DFT results

interstitial hydrogen in amorphous indium gallium zinc oxide (In:Ga:Zn = 1:3:6), site-averaged; HSE06 (relaxed in HSE06) (remark: a learned potential made the glass; not checked against measurements; the RPA puts such levels lower in energy); (+1/-1) transition level below the conduction band minimum (only hydride configurations counted for charge -1) -0.57 eV